Within r2SCAN+rVV10, a free-standing (0001) film of 4 cation layers cut from α (corundum, R-3c) Al2O3 (indexed on a 4.8 × 4.8 × 13.0 Å cell, bare) (remark: not checked against measurements) is found to have a surface stress component parallel to the 4.75 Å lattice vector (positive = tensile) of -4.47 N/m, a tension-positive surface stress at right angles to the cell's 4.75 Å side of -4.47 N/m and an absolute shear surface stress along the 4.75 Å lattice vector of 0.00 N/m.
An O atom (bonded to 1 In, 1 Ga and 1 Zn; 2.95 Å from the defect) at an O vacancy holding one H (charge +1; as H on metal; the missing O was bonded to 3 In; nearest metals In at 2.0 Å, In at 2.1 Å, In at 2.3 Å, Zn at 3.1 Å and In at 3.1 Å) in amorphous InGaZnO4 was studied in LAK on r2SCAN geometries (remark: such values missed their lab check; a learned potential made the glass), where its ¹⁷O NMR quadrupolar coupling parameter C_Q equals 4.26 MHz.